First-principles data

Compound	Symmetry	Case	Theory	Remark	Result
H_i close to the Si(111)–SiO2 boundary	-	0.1 Å deep in the amorphous SiO2 measured from interface #2, number of Si bonds 2 for charge +1 e and 1 for charge -1 e	HISS	one site in one model; the same calculation in HSE06 missed its lab check	ε(+1/-1) − E_VBM, Si 1.14 eV
amorphous TiO2 with 4.1 OH/nm²	-	reaction [C4H10O3P]* + Ru(tmm)(CO)3 → [C4H10O3P]Ru(tmm)(CO)2* + CO (Ru(tmm)(CO)3 = tricarbonyl(trimethylenemethane)ruthenium) at a full inhibitor layer of butylphosphonic acid (bound by BuPO3H2 + OH* → PC4H10O3* + H2O; 3.4 per nm²), less one molecule per cell,, 1.46 nm² surface unit cell	rev-vdW-DF2//r2SCAN+rVV10	not checked against measurements; a lower path may exist; a spectator ligand has slipped on or left its metal; from a constrained structure, not a true saddle; one patch of a glass that a learned potential made; the constraint may raise the top; the reference layer relaxed to a lower form; the true top may be higher	apparent barrier (transition state vs. separated reactants) 1.47 eV; Ea from the adsorbed state 1.94 eV
amorphous In-Ga-Zn oxide (In:Ga:Zn = 2:2:1)	-	Zn atom (bonded to 4 O; 3.08 Å from the defect) at interstitial H (charge +1; as a hydroxyl; nearest metals Zn at 2.3 Å, Zn at 2.5 Å, In at 2.7 Å, Ga at 2.9 Å and Ga at 3.0 Å)	LAK on r2SCAN geometries	such values missed their lab check; a learned potential made the glass; includes a lasting rearrangement of the glass	⁶⁷Zn C_Q -21.0 MHz
bare Ru(0001)	-	reaction Ru(EtCp)2 → C14H17Ru* + H* (by C-H scission; Ru(EtCp)2 = bis(ethylcyclopentadienyl)ruthenium) at a full inhibitor layer of N,N-dimethylaniline (bound by PhNMe2 → C8H10N* + ½ H2; 1.9 per nm²), 1.57 nm² cell, gas at 10 Pa	transition-state theory on optB88-vdW//r2SCAN+rVV10	not checked against measurements; assumes that the H is carried off; with estimated vibrations	log10(net TOF / s⁻¹) at 150 °C, without competing reactions -8.1; log10(net TOF / s⁻¹) at 250 °C, without competing reactions -6.8; log10(net TOF / s⁻¹) at 350 °C, without competing reactions -6.0
single Ir atom on S-deficient freestanding monolayer 1T-ZrS2, one S atom removed from the top surface	-	-	HSE06+rVV10 on r2SCAN+rVV10 geometries	not checked against measurements	through-layer migration barrier for an atom landing on the upper face, relative to its landing site 1.36 eV; Eb(bottom→top) through the sheet, referenced to the landing site 2.01 eV
NiAl	Pm-3m	O trapped at a vacancy of Al, O next to 4 Al and 1 Ni, one Ni atom moved from its own site to a site of Al, including the vacancy's formation, O taken from O2 gas, removed Al referred to the pure element	r2SCAN+rVV10 on rescaled r2SCAN geometries	not checked against measurements	dissolution energy neglecting zero-point vibrations 0.13 eV; zero-point-corrected dissolution energy (zero-point term from r²SCAN) 0.15 eV
clean GaN(000-1)-(2×2) with Ga adatoms	-	reaction HCl(g) → Cl* + H* (dissociative adsorption; Cl goes to the Ga adatom and H to the N rest atom) at an adatom and the nearest rest atom (bare Ga and bare N), surface cell area 1.05 nm²	r2SCAN+rVV10	-	zero-point energy correction to the reaction energy from the separated reactants to the product 0.18 eV
reduced-density amorphous InGaZnO4 (ρ = 5.53 g cm⁻³)	-	O atom (bonded to 2 Ga and 1 Zn; 3.34 Å from the defect) at an O vacancy (charge +2; the missing O was bonded to 1 In, 2 Ga and 1 Zn; nearest metals In at 2.4 Å, Ga at 2.5 Å, Zn at 2.5 Å, Ga at 2.7 Å and Ga at 3.3 Å)	r²SCAN	not checked against measurements; a learned potential made the glass; without the cell's charged background, about 0.2 eV higher per unit of positive charge; with the core hole its sign may differ	initial-state O 1s core-level binding energy shift relative to the O average in the defect-free film 0.02 eV; initial-state contribution to the O 1s binding energy shift, referenced to the same atom with no defect present -0.07 eV
the Σ29 (730)[001] symmetric tilt grain boundary in bcc Nb	-	-	RPBE	not checked against measurements; may depend on the cell's size	separation work 3.01 J m⁻²
Σ37 (743)[-111] symmetric tilt grain boundary in bcc Mo	-	-	r²SCAN	not checked against measurements; may depend on the cell's size	separation work 4.85 J m⁻²
gas-phase dissociation ZrF4(NCMe)⁺ (rearranged) → ZrF3(NCMe) + F⁺	-	NCMe: acetonitrile	ωB97M-V//ωB97X-D3(BJ)	not checked against measurements	reaction energy for dissociation at 0 K 13.14 eV
Au_2/θ-TaN(0001)-Ta (clean surface, Ta-terminated)	-	lowest-energy structure found, unreacted with the surface	r2SCAN+rVV10	this method missed its lab check; the program warned about an electronic state; the slab's magnetism may be an artefact	Eb = [n E_adatom/slab − E_cluster/slab − (n − 1) E_slab]/n -0.05 eV; E_detach (one atom to an isolated adatom) -0.09 eV; energy per atom above the bulk-metal reference -0.86 eV; E_bind per atom, free-atom reference (positive = stable) 4.68 eV